Ge2SnSiO8 (Immm, orthorhombic) by rigid-ion Morse (force field) -> aggregate shear-wave velocity VS 4.862 km s⁻¹, Debye temperature from elastic constants 752.5 K
TiZrPbSrO6 (Pmm2, orthorhombic) by MACE-MPA-0 (machine-learned potential) -> atomic volume 14.0 Å3/atom
strontium nitride fluoride (Sr2NF) (R-3m, rhombohedral) by SevenNet-l3i5+D3(BJ) (machine-learned potential) -> G_VRH 33.45 GPa, modulus of elasticity (Hill average) 82.85 GPa, elastic constant C11 104.5 GPa, elastic constant C12 31.75 GPa, elastic constant C13 29.60 GPa, elastic constant C33 86.29 GPa
Zn2Mg2SiGeS8 (C2/m, monoclinic) by LDA -> computed gap between the highest occupied and lowest unoccupied levels 0.000 eV
Al5InN6 (Cm, monoclinic), neutral missing N atom (V_{N}) (site 6 of 6), periodic cell with 36 atoms by PBEsol (remark: doubtful: the moment doesn't fit the electron count, so bands are partly filled on this k-mesh) -> total spin moment per cell 0.627 μ_B, max. atomic spin moment ms 0.047 μ_B
Al2In3As5(11-20) (R3m, rhombohedral), 6.3-Å-thick slab by PET-MAD-S 1.6 (machine-learned potential) -> surface energy per unit area 0.68 J/m^2
delta′-NbN (P63/mmc), (11-20) surface, 10.4 Å film by PBE -> average nearest-neighbor distance 2.134 Å, slab thickness between the outermost nuclei 8.913 Å, shortest interatomic contact 2.026 Å
Pb4Pt(001) (Ccce, orthorhombic), 13.4-Å-thick slab by optB88-vdW -> E_vac − EF 3.90 eV
epsilon-indium monoselenide, isolated sheet, 3-layer by PBE+D3(BJ) -> energy of cleavage 0.31 J/m^2
GeSb2Se4 (R3m, rhombohedral), isolated sheet, layer number N = 1 by LDA (remark: doubtful: the gap is so narrow that the bands may be crossed or inverted) -> computed minimum vertical band gap 0.434 eV
GeSiO4(100) (Cmmm, orthorhombic), 15.3-Å-thick slab by WC -> E_vac − E_VBM 7.96 eV
zinc-blende cobalt mononitride(110), 9.0-Å-thick slab by PBE -> density of electronic states g(E) within roughly 0.2 eV on either side of the Fermi level 0.630 states/eV per atom
sinoite (disilicon dinitride oxide), (110) surface plane, 4.7-Å-thick slab by PBEsol -> surface energy per unit area 1.88 J/m^2
BaAsBr(010) (Cc, monoclinic), 9.8-Å-thick slab by HSE06 (remark: doubtful: the cells may differ in a second way, such as a distortion that only some of them made, so their differences needn't come from the stated change) -> E_vac − E_CBM 2.96 eV
Si2GeSn(11-20) (R3m, rhombohedral), 8.2 Å layer with hydrogen surface passivation by HSE06 -> E_vac − E_VBM 4.99 eV
zinc-blende SiGe(110) (F-43m, cubic), 15.7 Å layer with hydrogen surface passivation by LDA -> E_vac − E_CBM 3.74 eV
CuInTe2 (I-42d), (110) surface, 8.7 Å film by PBEsol -> E_vac − E_CBM 3.94 eV
Ag3Na2Cl5 (C2/m, monoclinic) by PBEsol -> G_VRH 11.15 GPa, modulus of elasticity (Hill average) 30.70 GPa
Mo3TaTi2(010) (Cmmm, orthorhombic), 9.2-Å-thick slab by WC (remark: doubtful: it includes the strain energy of another functional's geometry) -> surface energy per unit area 2.61 J/m^2
HZO (HfZrO4) (P2_1, monoclinic), neutral Hf interstitial (Hf_{i}), periodic cell with 24 atoms by PBE -> maximum displacement of a host atom from its unrelaxed position 0.284 Å
germanium (Ge) (Ia-3, cubic), (110) surface plane, 7.4 Å layer with hydrogen surface passivation by PBE -> computed VBM–CBM gap 0.64 eV
SnNbS3Se (Cm, monoclinic) by PET-OMat-S (machine-learned potential) (remark: doubtful: it includes the strain energy of another functional's geometry) -> E_f -0.60 eV/atom
orthorhombic palladium monogermanide by r2SCAN (remark: doubtful: it includes the strain energy of another functional's geometry) -> E_f -0.43 eV/atom
rock-salt zinc(II) oxide by PBE -> computed largest gap near EF 0.936 eV, computed gap between the highest occupied and lowest unoccupied levels 0.936 eV [experimental value: ZnO (hexagonal, P63mc): band gap = 3.35 eV]
Pd3Rb2Se4(010) (Fddd, orthorhombic), 5.5-Å-thick slab by PBEsol -> E_vac − EF 3.58 eV
Ga3Al2As5 (R3m), Sb substituting for As (site 1 of 5), 1 in 20 by PBEsol -> substitution energy E_sub 0.68 eV
Zn2HgCdSe2S2 (Pm, monoclinic), Bi-for-Hg substitution (Bi_{Hg}), on 1 of 4 sublattice sites by PBEsol -> lattice parameter a 6.994 Å, b-axis length 4.000 Å, c 7.201 Å, ⟨d⟩ from the doped site to its 4 NNs 2.763 Å, relative change in volume per atom 1.302 %
chromium tantalate (CrTaO4) (I4_1md, tetragonal), (110) surface plane, 4.7-Å-thick slab by PBE -> E_vac − E_CBM 5.06 eV
Al2GaInO6 (R3, rhombohedral) by SevenNet-l3i5+D3(BJ) (machine-learned potential) -> E_f -2.40 eV/atom
Al2Ga3P2As3 (R3m, rhombohedral) by PBE -> atomic volume 22.5 Å3/atom
silicon disulfide (SiS2), isolated sheet by PBE -> lattice parameter a 5.935 Å, average nearest-neighbor distance 2.145 Å, thickness t measured between outermost atomic centres 3.055 Å, mean separation ⟨d⟩ between sulfur and its 2 closest neighbors 2.152 Å
BaSrMgTeO6 (F-43m), N substituting for O, 16.7% N by PBEsol (remark: doubtful) -> max. atomic spin moment ms 0.526 μ_B